First-principles data

crystal & space group & method & mean atomic volume [Å^3/atom] \\
\hline
rock-salt BaO & Fm-3m & PBEsol & 20.7 \\
monoclinic Al3Ga3S6TeSe2 & #8 & PBEsol & 23.1 \\
monoclinic InGaAl3Sb5 & #8 & PBEsol & 30.1 \\
rhombohedral TiMn2Co6As6 & #148 & SevenNet-l3i5 (machine-learned potential) & 14.6 \\